Simulation summary

Formula & Symmetry & Theory & Remark & ΔE$_{mix}$ vs. F-43m InP and F-43m InN [meV per atom] \\
\hline
cubic In$_{4}$N$_{3}$P & No. 215 & HSE06 & doubtful: it includes the strain energy of another functional's geometry & 140.5 \\